First-principles data

Y3Sb2Te [P-3m1] / TM / atomic volume 29 Å^3/atom
CdSc2Ag [P4/mmm], on the lattice of CdY2Ag / LDA / density of electronic states g(E) within roughly 0.2 eV on either side of the Fermi level 1.105 states/eV per atom / average Fermi velocity 2.677 10⁵ m/s
Zr3MoSi2 [Cmmm] / HSE06 / atomic volume 18 Å^3/atom
Ta3Mn3Ir3Al2Tl [Imm2], -0.75% biaxial strain in the (001) plane / HSE06 / atomic volume 14 Å^3/atom